GGA-PBE gives zinc-site copper (4-fold site) in tetragonal TiZn2O4 in P4_122, no. 91 (site fraction 1/8) a substitution energy of 2.50 eV.

LAK gives aluminum-site titanium in trigonal AlBaSiH in P3m1, no. 156 ((0001) biaxial strain ε_∥ = +0.5% (ordered-cell indexing), 1 of 9 sublattice sites) (remark: doubtful: it includes the strain energy of another functional's geometry) a substitution energy of 1.23 eV.

r²SCAN gives nitrogen-site sulfur (site 3 of 4) in trigonal AlGa3N4 in P3m1, no. 156 (site fraction 1/16) (remark: doubtful: it includes the strain energy of another functional's geometry) a substitution energy of 3.39 eV.

GGA-PBEsol predicts that aluminum-site iron (next to 6 Al and 6 Ti) in HfGa2-type Al2Ti (site fraction 1/16) (remark: doubtful: it includes the strain energy of another functional's geometry) has a substitution energy of 0.71 eV.

DFT-LDA predicts that Ag substituting for Tl in Mo3TlSe3 in P63/m (1 in 4) (remark: doubtful: it includes the strain energy of another functional's geometry) has a substitution energy of 1.46 eV.

PBE+D3(BJ) gives indium-site manganese (site 1 of 2) in trigonal Ga2In2Se3Te in P3m1, no. 156 (site fraction 1/8) a substitution energy of 0.93 eV.

PBE+D3(BJ) gives aluminum-site zinc in tetragonal AlCuTe2 in I-42d, no. 122 (site fraction 1/8) a substitution energy of 0.32 eV.

SevenNet-l3i5 (machine-learned potential) gives selenium-site antimony in monoclinic Ge3SSeTe in Cm, no. 8 (site fraction 1/4) a substitution energy of 1.00 eV.

PET-OMat-S (machine-learned potential) gives selenium-site arsenic (site 2 of 2) in hexagonal Pt2NaSe3 in P6_3mc, no. 186 (site fraction 1/12) a substitution energy of 0.79 eV.

DFT-LDA gives zinc-site cadmium (site 1 of 4) in trigonal Zn2Hg2S3Se in P3m1, no. 156 (site fraction 1/12) (remark: doubtful: it includes the strain energy of another functional's geometry) a substitution energy of 0.22 eV.

GGA-PBEsol gives Ti substituting for Ta (site 1 of 2) in TaSiC2 in P3m1 (under +1.5% of biaxial strain in the (0001) plane (on the ordered crystal's own axes), 1 in 8) (remark: doubtful: it includes the strain energy of another functional's geometry) a substitution energy of -0.66 eV.

DFT-LDA predicts that silver-site magnesium in tetragonal Sc2AgNaTe2Se2 in P4/mmm, no. 123 (site fraction 1/4) (remark: doubtful: it includes the strain energy of another functional's geometry) has a substitution energy of -1.66 eV.

revPBE+D3(BJ) predicts that selenium-site sulfur in monoclinic BiSb3SeTe5 in Cm, no. 8 (site fraction 1/4) has a substitution energy of -0.18 eV.

r²SCAN predicts that titanium-site indium (site 2 of 2) in orthorhombic Ti2WHfO8 in Cmm2, no. 35 (site fraction 1/4) (remark: doubtful: it includes the strain energy of another functional's geometry) has a substitution energy of 3.79 eV.

GGA-PBEsol predicts that titanium-site nickel in cubic TiSnBa2O6 in Fm-3m, no. 225 (site fraction 1/4) has a substitution energy of 9.01 eV.

rev-vdW-DF2 gives magnesium-site silver in rhombohedral In2MgSe4 in R-3m, no. 166 (site fraction 1/4) a substitution energy of 2.99 eV.

PET-MAD-S 1.6 (machine-learned potential) gives S substituting for Sb in MgAgSb in F-43m (1 in 8) a substitution energy of 0.08 eV.

PBE+D3(BJ) gives Te substituting for S (next to 3 Pt) in SnPtS2Se2 in P3m1 (1 in 8) a substitution energy of 0.13 eV.

GGA-PBEsol gives bismuth-site tellurium in rhombohedral Li6SbBi in R-3m, no. 166 (-0.5% equibiaxial strain in (0001) ∥ cubic {111}, replacing 1 in every 4) (remark: doubtful) a substitution energy of -0.24 eV.

PBE+D3(BJ) predicts that selenium-site arsenic (site 3 of 7) in trigonal Mo4SSe7 in P3m1, no. 156 (site fraction 1/21) has a substitution energy of 1.39 eV.

GGA-PBEsol gives platinum-site palladium in cubic In2Pt in Fm-3m, no. 225 (site fraction 1/8) a substitution energy of 0.22 eV.

DFT-LDA gives gallium-site cadmium (site 3 of 3) in rhombohedral Al4Ga3P7 in R3m, no. 160 (site fraction 1/9) (remark: doubtful: it includes the strain energy of another functional's geometry) a substitution energy of 1.59 eV.

r²SCAN+rVV10+SOC predicts that indium-site lead in rhombohedral Al2InSc2N5 in R3m, no. 160 (site fraction 1/4) (remark: doubtful: it includes the strain energy of another functional's geometry) has a substitution energy of 3.39 eV.

GGA-PBE gives N substituting for C (next to 3 Hf and 3 Ti) in Hf2TiC3 in P-3m1 (1 in 12) a substitution energy of -1.99 eV.

GGA-PBEsol gives As substituting for S in LaCuOS in P4/nmm (1 in 8) a substitution energy of 1.62 eV.

PBE+D3(BJ) gives sulfur-site selenium (site 1 of 3) in monoclinic Bi4S3Te3 in Cm, no. 8 (site fraction 1/9) a substitution energy of 0.18 eV.

DFT-LDA predicts that silicon-site gallium (site 1 of 2) in α-Si3N4 (site fraction 1/12) (remark: doubtful: it includes the strain energy of another functional's geometry) has a substitution energy of 3.93 eV.

r²SCAN gives silicon-site aluminum (site 3 of 3) in orthorhombic Ta2Ti3Si3 in Ama2, no. 40 (site fraction 1/12) a substitution energy of 1.06 eV.

r²SCAN gives selenium-site antimony (site 3 of 4) in trigonal SnTiSe4 in P3m1, no. 156 (site fraction 1/16) (remark: doubtful: it includes the strain energy of another functional's geometry) a substitution energy of 2.03 eV.

r²SCAN+rVV10 predicts that tin-site gold (3-fold site) in monoclinic Sn2SiS4 in P2_1/c, no. 14 (site fraction 1/8) (remark: doubtful: it includes the strain energy of another functional's geometry) has a substitution energy of 2.26 eV.

r²SCAN gives nitrogen-site oxygen in wurtzite InN in P6_3mc, no. 186 (site fraction 1/18) a substitution energy of -2.47 eV.

PET-MAD-S 1.6 (machine-learned potential) gives magnesium-site silver in rhombohedral Al7Mg in R-3m, no. 166 (site fraction 1/4) a substitution energy of -0.46 eV.